DFT results

Calculations on free-standing wz-ZnO(10-10) (bulk space group P6_3mc, thickness of 6 cation layers) (1 Ca (on Zn) per 34 Å² 2×1 cell, clean faces, dopants at the film centre) with one-shot HSE06 on r2SCAN+rVV10 orbitals and geometries (remark: not checked against measurements) yield a solution energy (taking up rock-salt CaO and giving off wurtzite ZnO) of 0.512 eV per Ca.
With r2SCAN on r2SCAN+rVV10 geometries, we obtain for a free-standing (-111) film of 6 cation layers cut from monoclinic (P21/c) Hf0.5Zr0.5O2 (Hf and Zr in alternate planes, bare, doped with 1 Ca for Hf and 1 O vacancy per 44 Å² cell, dopants in the second cation layer) (remark: not checked against measurements; includes a move of the O vacancy to the surface) a solution energy (taking up rock-salt CaO and giving off monoclinic HfO2) of 0.564 eV per Ca and a change on doping in the vacuum-level step (face near the dopants minus far face) of -0.72 eV.
Calculations on a free-standing (001) slab of polar orthorhombic (Pca21) ZrO₂ with 6 cation layers (P ∥ c, 1×2 supercell of area 53 Å², 2 OH⁻/H⁺ adsorbate pairs on the +/− polar faces, 1 Ca on Zr sites plus 1 V_O, dopants in the first cation layer at the − face) with LDA on r2SCAN+rVV10 geometries (remark: not checked against measurements; includes a lasting rearrangement of the host) yield a solution energy (taking up rock-salt CaO and giving off monoclinic ZrO2) of -0.908 eV per Ca.